Computed values

bare (0001)-oriented β-Si3N4 surface, intact adsorbed Si2H6, coverage 0.67 per nm² by r2SCAN on r2SCAN+rVV10 geometries (remark: the surface is metastable, as it has a lower form; at best metastable, as a reacted form is lower) => adsorbate-induced vacuum level shift relative to the adsorbate-free surface -0.47 eV
hydroxylated (-111) face of monoclinic-phase ZrO2 bearing 4.5 bridging OH groups per square nanometer, reacted HI (split into I (on Zr) and H (on O)), coverage 0.75 per nm² by r2SCAN on r2SCAN+rVV10 geometries (remark: other products may be lower) => adsorbate-induced vacuum level shift relative to the adsorbate-free surface 0.46 eV
hydroxylated (001) face of monoclinic-phase HfO2 bearing 7.6 bridging OH groups per square nanometer, reacted HCOOH (split into CHO2 (on Hf) and H (on O)), coverage 0.95 per nm² by r2SCAN on r2SCAN+rVV10 geometries (remark: other products may be lower) => adsorbate-induced vacuum level shift relative to the adsorbate-free surface 0.00 eV
(101) surface of α-cristobalite SiO2 with OCH3 at a coverage of 4.9 nm⁻², reacted HBr (split into CH3Br (with CH3 from the slab, with no bond to the surface) and H (on O)), coverage 0.61 per nm² by r2SCAN on r2SCAN+rVV10 geometries (remark: other products may be lower) => adsorbate-induced vacuum level shift relative to the adsorbate-free surface 0.10 eV